Ni3Be2Si2 (R-3m) | r2SCAN | formation energy: -0.46 eV per atom
cubic CaSn3Te4 (Pm-3m) | r2SCAN | formation energy: -0.68 eV per atom